ordered Zr<sub>0.75</sub>Hf<sub>0.25</sub>O<sub>2</sub> (space group Pmm2), +1% [001] uniaxial strain by DFT (PBEsol) → E<sub>strained</sub> − E<sub>unstrained</sub> 0.842 meV/atom, σ (uniaxial, tension positive) 2.864 GPa